Calculated properties

crystal  symmetry  theory  bulk elastic modulus [GPa]
Ag2Al2SSe3  No. 5  DFT-PBEsol  47